According to r2SCAN, substitutional In on the Ga site next to substitutional Si on the Ga site in gallium mononitride (charge +1, C1 symmetry, local vibrational mode: the 7th highest of 7, in a phonon gap) has a fraction of the mode's kinetic energy localized on the defect's Si atom of 0.41, a fraction of the mode's kinetic energy on one N atom 1.79 Å from the defect Si atom of 0.12, a fraction of the mode's kinetic energy on one N atom 1.77 Å from the defect Si atom of 0.06, a fraction of the mode's kinetic energy on one N atom 1.78 Å from the defect Si atom of 0.06, a fraction of the mode's kinetic energy on one N atom 1.76 Å from the defect Si atom of 0.05 and a tilt of the defect Si atom's oscillation direction away from the c-axis of 5 deg.